1. monoclinic Hf2SSe2Te (space group Cm), +2.4% strain applied along the [001] axis: PBE+D3(BJ) lattice constant a 25.52 Å, lattice constant b 3.716 Å, lattice constant c 6.607 Å, density 7.343 g/cm³, mean distance to the nearest neighbour 2.660 Å, shortest distance from S to its first shell of neighbours 2.533 Å
2. hexagonal KZn4PO3 (space group P-6m2): DFT-PBE lattice constant a 6.475 Å, lattice constant c 4.033 Å, density 4.304 g/cm³, mean distance to the nearest neighbour 2.106 Å